Simulation summary

formula  case  theory  remark  Si-29 contact hyperfine constant [MHz]  anisotropic ²⁹Si hyperfine constant b (A∥ = a + 2b) [MHz]
zinc-blende carborundum  Al incorporated on the Si sublattice next to B incorporated on the Si sublattice, 3C polytype, charge -1, spin 1/2, about Cs symmetry, nucleus: Si with 4 C at 1.88 to 1.90 Å, 1.89 Å from the atom with the most spin, mean of 2 alike  PBEsol on HSE06 geometries  the isotropic part lacks core polarization  12.6  -0.57